hexagonal Na2ReO3 in P63/mcm by r2SCAN -> energy above hull 0.0 meV/atom, cohesive energy 4.88 eV/atom, density 5.76 g/cm³, formation energy with spin-orbit coupling -1.834 eV/atom